Simulation summary

* zirconium vanadium iodide (ZrVI6) (space group P-31m, trigonal), external pressure of 8 GPa: rVV10 (remark: not the ground state; without LO-TO splitting) highest zone-center phonon frequency 238 cm⁻¹
* barium copper zinc germanide (Ba2CuZnGe2) (space group P-6m2, hexagonal): PET-OMAD-S (machine-learned potential) volume 26.0 Å³ per atom
* beryllium cadmium selenide (BeCdSe2) (space group Pmn21, orthorhombic): LDA mean electron effective mass 0.14 electron masses
* LiZrPdIn (space group F-43m): PET-OMAD-S (machine-learned potential) shear modulus (Hill average) 49.26 GPa, Young's modulus (Hill average) 128.2 GPa, elastic constant C11 143.7 GPa, elastic constant C12 89.23 GPa, elastic constant C44 73.21 GPa, Poisson's ratio (Hill average) 0.301
* geikielite (MgTiO3) (space group R-3, rhombohedral): r2SCAN lattice constant a 5.055 Å, lattice constant c 13.87 Å, density 3.903 g/cm³, mean distance to the nearest neighbour 1.906 Å [measured: a = 5.052, c = 13.893 Å (ilmenite, 298 K), density 3.85 g/cm³ (hexagonal, 298 K)]
* Ir-Pd-Cu-Ga compound IrPdCuGa (space group F-43m, cubic), (001) plane strained biaxially by +2%: r2SCAN lowest optical phonon at the zone centre (negative if imaginary) 133.7 cm⁻¹
* CH4 (space group I-43m): vdW-DF3-opt2 calculated band gap 7.58 eV
* ordered In0.5Ga0.5Se0.75Te0.25 (space group R3m, rhombohedral): revPBE0 calculated smallest direct gap 1.826 eV